Simulation summary

amorphous SiO2 surface bearing 4.1 OH groups per nm², H2 adsorbed on a full inhibitor layer of (dimethylamino)trimethylsilane (bound by SiMe3(NMe2) + H* → SiC3H9* + C2H7N; 2.8 per nm²), 1.45 nm² of surface per supercell
functional: HSE06-D3(BJ)//r²SCAN+rVV10
remark: r2SCAN+rVV10 missed its lab check on layers' densities and losses; one patch of a glass that a learned potential made; the slab has a lower form
molecular adsorption energy (negative if bound): -0.05 eV

InGaZnO4 [P2/m, monoclinic], interstitial H next to interstitial F, cation-ordered supercell, global-minimum configuration found per charge state
functional: HSE06
remark: not checked against measurements
change in defect formation energy at -1.5% volumetric strain under hydrostatic deformation, charge state 0: 205 meV
change in defect formation energy at +1.5% volumetric strain under hydrostatic deformation, charge state 0: -208 meV
formation enthalpy change of the defect in charge state 0 with +2% equibiaxial strain in the (001) plane: -450 meV
change in defect formation energy at -1% strain under uniaxial stress along [100], charge state 0: 75 meV
change in defect formation energy at +1% strain under uniaxial stress along [100], charge state 0: -72 meV